InP [P63mc], slip by 1/3[2-1-10] on (0001), in the shuffle set | PBEsol on r²SCAN geometries (remark: not checked against measurements) | unstable SFE with out-of-plane relaxation only: 910 mJ/m²
BeSe [F-43m], slip by 1/2[1-10] on (111), in the glide set | HSE06 on r²SCAN geometries (remark: not checked against measurements) | γus (normal and lateral relaxation): 1018 mJ/m²
GaAs [F-43m], slip by 1/2[1-10] on the (111) plane, in the shuffle set, with 10×10²⁰ free electrons per cm³ | HSE06 on r²SCAN geometries (remark: not checked against measurements; the cell has little or no gap) | γus (normal and lateral relaxation): 870 mJ/m²
Cd [P63/mmc], slip by 1/3[-1-123] on (11-22) | RPBE on r²SCAN geometries (remark: not checked against measurements) | unstable SFE with out-of-plane relaxation only: 272 mJ/m²